Calculated properties

formula, symmetry, theory, E_form [eV/atom]
Ga2CrO5, "P-1, #2", r2SCAN+U, -2.06
Y2ZnNiSe5, "P1, #1", r2SCAN+rVV10, -1.42